Simulation summary

| formula | system | method | remark | mean S-Zr ICOHP (added S bonded to 3 Zr) [eV] | mean S-Zr bond order ICOBI (added S bonded to 3 Zr) |
|---|---|---|---|---|---|
| surface obtained from bare monoclinic ZrO2(-111) by removing 0.8 O per nm² and filling the vacated sites with S | periodic surface cell, 1.33 nm² in area | r2SCAN+rVV10 | from a provisional projection | -3.38 | 0.63 |